| formula | space group | functional | result |
|---|---|---|---|
| strontium gold germanide Sr$_2$Au$_3$Ge | R$\bar{3}$m | hybrid DFT (HSE06) | V/N 23 A^3/atom |
| tetragonal YMn2Ga2C | P4/mmm, #123 | HISS | theoretical E$_{gap}$ 0.0 eV |